crystal & space group & system & method & calculated widest gap near the Fermi level [eV] & calculated gap between filled and empty levels [eV] \\
\hline
InGa5N6 & #156 & arsenic replacing nitrogen (site 1 of 6), substitution level 1/18 & WC & 0.585 & 0.585 \\